Simulation summary

trigonal yttrium scandate (space group P3m1), at 4.5 GPa | LDA | calculated lowest direct band-gap energy E_dir: 4.041 eV